First-principles data

| formula | case | theory | remark | result |
|---|---|---|---|---|
| amorphous InGaZnO4 of low density (5.24 g/cm³) | Zn atom (bonded to 4 O at 1.90 to 2.21 Å), defect-free, quenched sample 1 | r²SCAN with semicore states | such values missed their lab check; a learned potential made the glass; the sign means little, as η is near 1 | electric quadrupole interaction constant C_Q(⁶⁷Zn) 26.5 MHz |
| amorphous In-Zn oxide (In:Zn = 1:5) | Zn atom (bonded to 4 O at 1.92 to 2.01 Å), defect-free, quenched sample 1 | LAK on r²SCAN geometries | such values missed their lab check; a learned potential made the glass | electric quadrupole interaction constant C_Q(⁶⁷Zn) 31.5 MHz |
| a-InGaZnO (In:Ga:Zn = 1:1:2) | Zn atom (bonded to 4 O; 3.83 Å from the defect) at an O vacancy holding two H (charge 0; as two H on metals; the missing O was bonded to 1 In, 1 Ga and 2 Zn; nearest metals In at 1.9 Å, Zn at 2.4 Å, Zn at 2.4 Å, Ga at 2.7 Å and Zn at 3.4 Å) | r²SCAN | such values missed their lab check; a learned potential made the glass; includes a lasting rearrangement of the glass | electric quadrupole interaction constant C_Q(⁶⁷Zn) -13.3 MHz; asymmetry parameter η of the electric field gradient tensor 0.55 |
| a-InGaZnO (In:Ga:Zn = 4:2:3) | Zn atom (neighbours O at 1.92, 1.94 and 1.96 Å; H at 1.70 Å; nearest metal Ga at 2.95 Å; 1.7 Å from the defect) at an O vacancy holding one H (charge -1; as H on metal; the missing O was bonded to 2 In and 1 Zn; nearest metals In at 1.7 Å, In at 2.1 Å, Zn at 2.1 Å, In at 3.4 Å and In at 3.5 Å) | HSE06 on r²SCAN geometries | such values missed their lab check; a learned potential made the glass; metals trap two of the electrons, and in HSE06 such forms are almost never as stable as charge +1 | electric quadrupole interaction constant C_Q(⁶⁷Zn) 24.9 MHz; asymmetry parameter η of the electric field gradient tensor 0.72 |
| a-InGaZnO (In:Ga:Zn = 1:1:4) | Zn atom (bonded to 4 O; 3.94 Å from the defect) at an O vacancy holding one H (charge -1; as H on metal; the missing O was bonded to 1 In, 1 Ga and 1 Zn; nearest metals Ga at 2.0 Å, In at 2.1 Å, Zn at 2.4 Å, In at 3.2 Å and Zn at 3.5 Å) | HSE06 on r²SCAN geometries | such values missed their lab check; a learned potential made the glass; it may ionize in a larger cell; metals trap two of the electrons, and in HSE06 such forms are almost never as stable as charge +1; the sign means little, as η is near 1 | electric quadrupole interaction constant C_Q(⁶⁷Zn) -14.9 MHz |